Computed values

CeSeF (P63/mmc, no. 194) by r2SCAN meta-GGA → total magnetic moment per atom 0.3 μ_B/atom
Ga2TeSe2 (P1, no. 1), (001) biaxial strain, ε_∥ = +2.4%, ε_⊥ = 0 by GLLB-SC → theoretical minimum vertical band gap 2.037 eV
HgLiKAs (R3m, no. 160) by DFT (PBEsol) → V/N 26 Å3/atom
CuCaAs (I41md, no. 109) by DFT-LDA (remark: doubtful: it includes the strain energy of another functional's geometry) → total-energy difference E − E_P63/mmc 60.54 meV per atom
VSiP (P4/nmm, no. 129) by DFT (PBEsol) (remark: without LO-TO splitting) → highest optical phonon frequency at Γ 554 cm^-1
InPbS3 (C2/m) by rev-vdW-DF2 → enthalpy of formation -0.3 eV/atom
BaAgNiAl5 (C2/m), +1.5% uniaxial strain along [010] by DFT (PBEsol) → V/N 19 Å3/atom
CoCr (Pnma, no. 62) by mBEEF → DOS near E_F (about ±0.2 eV) 1.130 states/eV per atom, total-energy difference E − E_P4/mmm 87.27 meV per atom
Cu9Hg2Ge (P4/mmm) by MACE-MPA-0 (machine-learned potential) → Hill shear modulus 36.63 GPa, E_Hill 99.27 GPa, elastic constant C11 145.6 GPa, elastic constant C12 99.88 GPa, elastic constant C13 99.18 GPa, elastic constant C33 140.1 GPa
KZn4As3 (P4/mmm) by r2SCAN meta-GGA → enthalpy of formation -0.4 eV/atom
WGe2 (I4/mmm, no. 139), biaxially strained by +1.2% in the (001) plane by MS0 → V/N 15 Å3/atom
InCu6V (P4/mmm, no. 123) by DFT (PBEsol) (remark: not the ground state) → elastic constant C13 135.9 GPa, elastic constant C33 158.8 GPa, elastic constant C44 93.03 GPa, largest atomic spin magnetic moment 1.357 Bohr magnetons, Hill-averaged Poisson ratio 0.352, polycrystalline P-wave velocity 4.849 km/s